compound  symmetry  functional  cell volume per atom [A^3/atom]
V3WMn4  Pmmm  DFT-r2SCAN  12.1